Calculated properties

compound  space group  system  functional  remark  result
Al₂ScYN₄  R-3m  (11-20)-oriented surface, 4.7 Å film  DFT (PBEsol)  -  mean nearest-neighbour distance 2.030 Å; slab thickness between the outermost nuclei 3.470 Å; shortest interatomic distance 1.908 Å
Te₁₁Se  P1  neutral oxygen in an interstitial position (Oᵢ), 36-atom cell, Te-rich  r2SCAN meta-GGA  doubtful: it includes the strain energy of another functional's geometry  E_f -0.20 eV
InAl₂B₃N₆  Cm  -  DFT (PBEsol)  -  mass per unit volume 4.043 g/cm^3; mean nearest-neighbour distance 1.600 Å; lattice constant a 5.930 Å; unit cell dimension b 8.214 Å; c-axis length 4.952 Å; cell angle beta (conventional cell) 103.7 degrees
Pd₂LaGe₂  I4/mmm  (100)-oriented surface, 6.6 Å film  PBEsol+SOC  -  work function Φ 4.00 eV